DFT results

According to r²SCAN, a Zn atom (bonded to 4 O at 1.93 to 2.02 Å) in amorphous gallium zinc oxide with an atomic Ga:Zn ratio of 1:5 (undefected host, quenched structure no. 6) (remark: such values missed their lab check; a learned potential made the glass) has a ⁶⁷Zn quadrupole coupling constant (C_Q) of 29.7 MHz and a η (EFG) of 0.11.

According to LAK on r²SCAN geometries, a Zn atom (bonded to 4 O; 3.73 Å from the defect) (the lower in coupling of 2 such) at interstitial H (charge -1; as H on metal; nearest metals Ga at 1.6 Å, In at 1.9 Å, Zn at 2.7 Å, Zn at 3.0 Å and Ga at 3.2 Å) in In-Ga-Zn oxide (amorphous, 2:1:3 metal atomic ratio) (remark: such values missed their lab check; a learned potential made the glass; usually not the lowest form at this charge; the sign means little, as η is near 1) has a ⁶⁷Zn quadrupole coupling constant (C_Q) of -25.9 MHz.

At the LAK on r²SCAN geometries level, a Zn atom (bonded to 4 O; 3.66 Å from the defect) at interstitial H (charge -1; as H on metal; nearest metals Zn at 1.6 Å, Zn at 1.7 Å, Zn at 2.8 Å, Zn at 3.1 Å and Zn at 3.2 Å) in amorphous indium zinc oxide with an atomic In:Zn ratio of 1:3 (remark: such values missed their lab check; a learned potential made the glass; usually not the lowest form at this charge; includes a lasting rearrangement of the glass) shows a ⁶⁷Zn quadrupole coupling constant (C_Q) of 19.5 MHz.

At the r²SCAN level, a Zn atom (bonded to 4 O; 2.42 Å from the defect) at interstitial H (charge +1; as a hydroxyl; nearest metals Zn at 2.3 Å, Zn at 2.4 Å, Ga at 2.5 Å, Zn at 2.5 Å and Zn at 2.5 Å) in amorphous gallium zinc oxide with an atomic Ga:Zn ratio of 1:2 (remark: such values missed their lab check; a learned potential made the glass) shows a ⁶⁷Zn quadrupole coupling constant (C_Q) of -14.3 MHz and a η (EFG) of 0.89.

According to LAK on r²SCAN geometries, a Zn atom (bonded to 5 O; to 4 O without the defect; 3.53 Å from the defect) at an O vacancy with one H 4.1 Å away (charge +1; as H on metal; the missing O was bonded to 2 Ga and 1 Zn; the metals nearest to the vacant site are Zn at 2.0 Å, Ga at 2.5 Å, Ga at 3.3 Å, In at 3.6 Å and In at 3.7 Å) in low-density a-InGaZnO$_{4}$ model with ρ = 4.75 g·cm⁻³ (remark: such values missed their lab check; a learned potential made the glass; includes a lasting rearrangement of the glass) has a ⁶⁷Zn quadrupole coupling constant (C_Q) of 18.7 MHz.

According to r²SCAN, a Zn atom (bonded to 4 O; 3.62 Å from the defect) at an O vacancy holding one H (charge +1; as H on metal; the missing O was bonded to 3 Ga and 1 Zn; nearest metals Ga at 1.7 Å, Ga at 2.1 Å, Ga at 2.3 Å, Zn at 2.8 Å and Ga at 3.5 Å) in amorphous gallium zinc oxide with an atomic Ga:Zn ratio of 5:1 (remark: such values missed their lab check; a learned potential made the glass) has a ⁶⁷Zn quadrupole coupling constant (C_Q) of -15.1 MHz and a η (EFG) of 0.48.

According to r²SCAN, a Zn atom (bonded to 4 O at 1.92 to 2.01 Å) in amorphous gallium zinc oxide with an atomic Ga:Zn ratio of 1:1 (undefected host, quenched structure no. 7) (remark: such values missed their lab check; a learned potential made the glass) has a ⁶⁷Zn quadrupole coupling constant (C_Q) of 16.0 MHz and a η (EFG) of 0.64.

According to r²SCAN, a Zn atom (bonded to 4 O; 3.21 Å from the defect) at an O vacancy holding one H (charge -1; as H on metal; the missing O was bonded to 4 Zn; nearest metals Zn at 1.7 Å, Zn at 1.8 Å, Zn at 1.9 Å, Zn at 2.1 Å and Zn at 3.2 Å) in amorphous indium zinc oxide with an atomic In:Zn ratio of 1:5 (remark: such values missed their lab check; a learned potential made the glass; it may ionize in a larger cell; metals trap two of the electrons, and in HSE06 such forms are almost never as stable as charge +1) has a ⁶⁷Zn quadrupole coupling constant (C_Q) of 30.0 MHz and a η (EFG) of 0.55.

At the r²SCAN level, a Zn atom (bonded to 4 O; 2.47 Å from the defect) at an O vacancy (charge +2; the missing O was bonded to 1 Ga and 2 Zn; nearest metals Zn at 1.8 Å, Ga at 2.4 Å, Zn at 2.5 Å, Zn at 2.7 Å and Ga at 2.8 Å) in In-Ga-Zn oxide (amorphous, 1:3:6 metal atomic ratio) (remark: such values missed their lab check; a learned potential made the glass; includes a lasting rearrangement of the glass) shows a ⁶⁷Zn quadrupole coupling constant (C_Q) of -30.2 MHz and a η (EFG) of 0.58.

According to r²SCAN, a Zn atom (bonded to 4 O; 2.52 Å from the defect) at an O vacancy (charge +2; the missing O was bonded to 2 In and 2 Zn; nearest metals In at 2.4 Å, Zn at 2.5 Å, Zn at 2.7 Å, In at 2.8 Å and Zn at 2.9 Å) in amorphous indium zinc oxide with an atomic In:Zn ratio of 1:2 (remark: such values missed their lab check; a learned potential made the glass; includes a lasting rearrangement of the glass; the sign means little, as η is near 1) has a ⁶⁷Zn quadrupole coupling constant (C_Q) of -27.5 MHz and a η (EFG) of 0.99.

At the HSE06 on r²SCAN geometries level, a Zn atom (bonded to 4 O at 1.88 to 2.08 Å) in amorphous In-Ga-Zn oxide (In:Ga:Zn = 3:2:1) (defect-free, quenched sample 7) (remark: such values missed their lab check; a learned potential made the glass) shows a ⁶⁷Zn quadrupole coupling constant (C_Q) of -25.4 MHz.

At the HSE06 on r²SCAN geometries level, a Zn atom (bonded to 4 O; 3.98 Å from the defect) at an O vacancy with one H 2.1 Å away (charge -1; as H on metal; the missing O was bonded to 1 In, 1 Ga and 1 Zn; the metals nearest to the vacant site are Zn at 1.5 Å, Ga at 1.6 Å, In at 2.4 Å, Ga at 3.1 Å and Zn at 3.3 Å) in In-Ga-Zn oxide (amorphous, 1:3:2 metal atomic ratio) (remark: such values missed their lab check; a learned potential made the glass; the structure isn't a minimum in HSE06; metals trap two of the electrons, and in HSE06 such forms are almost never as stable as charge +1) shows a ⁶⁷Zn quadrupole coupling constant (C_Q) of 13.2 MHz.